Computed values

According to r2SCAN ΔSCF on r2SCAN+rVV10 geometries, a C atom (in C4H10Ga; bonded to 3 H and C; one of 2 alike) of the adsorbed product of the step GaEt3 → GaEt2* + Et* on pristine TiN(100) (adsorbed at a surface density of 0.86 × 10¹⁴ per cm²) (remark: its lab check passed, but had no case like this; the product may have lower forms; the hole is probably overscreened in this small cell; a charge-transfer final state, so the main line may lie higher) has a C 1s BE (vs. E<sub>F</sub>, one-point calibration to experiment) of 285.61 eV.